First-principles data

r2SCAN meta-GGA predicts that the (211) facet of HfZrO4 in I4_1md, no. 109 (terminated by O over Zr, O, O and Zr, from the bulk band edges) has an EA of 2.48 eV. r²SCAN with HSE06 band edges predicts that F replacing O in Bi2Si2O7 in C2/m, no. 12 (8j site at (0.25, 0.15, 0.25)) (remark: further charges may be stable) has a 300 K emission peak width (FWHM) for capture of a VBM hole by the 0 charge state of 0.75 eV. r²SCAN+rVV10 with HSE06 band edges predicts that Sr on Rb's site in Rb2SrThS4 in P2/m (site 1e at 0.5 0.5 0) (remark: further charges may be stable) has a 300 K emission peak width (FWHM) for capture of a VBM hole by the 0 charge state of 0.37 eV. r2SCAN meta-GGA predicts that the (001) surface of YNiIn2 in Cmcm (ending in In over YNi) has a work function Φ of 4.15 eV. r²SCAN+U gives GaMoO4 in I4_1md, no. 109 a ΔHf of -2.03 eV per atom. r2SCAN meta-GGA gives the (110) facet of Zn2Sn2AsP3 in C2, no. 5 (terminated by half a plane of Zn over As, from the bulk band edges) an IP of 4.84 eV. r²SCAN+rVV10 with HSE06 band edges predicts that a Te antisite on the Hg site in HgCdTe2 in Pmn2_1, no. 31 (in the growth limit that most favours this defect) has a formation energy at the VBM for charge state +2 of 1.04 eV, a formation energy at the VBM for charge state +1 of 1.05 eV, a formation energy at the VBM for charge state 0 of 1.19 eV, a formation energy at the VBM for charge state -1 of 2.20 eV and a formation energy at the VBM for charge state -2 of 3.06 eV. r2SCAN meta-GGA gives a random mixed crystal of BexMn1−xSe (x = 0.25) in F-43m, no. 216 an energy of mixing of 32.4 meV per atom, an interaction parameter Ω of 0.346 eV per shared site, a net spin magnetic moment per atom of 0.00 Bohr magnetons per atom, a calculated density of 4.47 g cm⁻³ and a volume expansion relative to Vegard's rule of -0.2 %. r2SCAN meta-GGA predicts that the (111) facet of Fe2AlB2 MAB phase (terminated by B over Fe) has a directionally averaged tensile surface stress of 4.2 N/m. r2SCAN meta-GGA gives a random mixed crystal of AlxHf1−xB2 (x = 0.5) in P6/mmm, no. 191 a mean separation between nearest-neighbor aluminum and boron atoms of 2.45 Å and a mean separation between nearest-neighbor hafnium and boron atoms of 2.48 Å. r²SCAN+U gives the (01-11) surface of Al4Cr2O9 in P-3c1 (ending in half a plane of O over Al, half a plane of O and O) a filled surface-state level above Ev of 0.92 eV, an energy of the lowest unoccupied surface state below the CBM of 1.57 eV and a directionally averaged tensile surface stress of 0.0 N/m. r²SCAN+rVV10 with HSE06 band edges gives interstitial H in Sn3O4 in P2_1/c, no. 14 (in the growth limit that most favours this defect) an energy of defect formation with the Fermi level at the gap centre of 0.91 eV.